DFT results

Te_Cl in Na3OCl in No. 221 (1 out of 8) was studied in r2SCAN+D4, where its total spin moment per cell equals 1 μ_B and its maximum spin magnetic moment on a single atom equals 0.208 μ_B.
Within LDA, Sn_Sb in half-Heusler ZrCoSb (1 out of 8) (remark: doubtful) is found to have a total spin moment per cell of 0.000 μ_B and a maximum spin magnetic moment on a single atom of 0.000 μ_B.
Within PBE, Sb_Mo (site 2 of 2) in ordered W0.5Mo0.5SSe in No. 6 (1 out of 4) (remark: doubtful: the moment doesn't fit the electron count, so bands are partly filled on this k-mesh) is found to have a total spin moment per cell of 0.829 μ_B and a maximum spin magnetic moment on a single atom of 0.179 μ_B.
A neutral Zr vacancy (4-fold site) in Zr3N4 in I41/amd (28-atom cell) was studied in PBE (remark: doubtful: the moment doesn't fit the electron count, so bands are partly filled on this k-mesh), where its total spin moment per cell equals 3.185 μ_B and its maximum spin magnetic moment on a single atom equals 0.432 μ_B.
Within PBEsol, Ge_In (site 3 of 3) in ordered In1.5Ga0.5S3 in No. 146 (1 out of 9) (remark: doubtful: the moment doesn't fit the electron count, so bands are partly filled on this k-mesh) is found to have a total spin moment per cell of 0.875 μ_B and a maximum spin magnetic moment on a single atom of 0.120 μ_B.
Within HSE06, As_O (next to 1 Si and 2 Ti) in TiSiO4 in No. 31 (with 12.5% arsenic) is found to have a total spin moment per cell of 1 μ_B and a maximum spin magnetic moment on a single atom of 0.322 μ_B.
Neutral V_O (site 2 of 2) in MnCr2O4 in No. 109 (supercell of 28 atoms) was studied in PBEsol, where its total spin moment per cell equals 0.000 μ_B and its maximum spin magnetic moment on a single atom equals 4.250 μ_B.
A neutral H vacancy (site 1 of 2) in α-LiH2N in I-4 (32-atom cell) was studied in LDA, where its total spin moment per cell equals 1 μ_B and its maximum spin magnetic moment on a single atom equals 0.280 μ_B.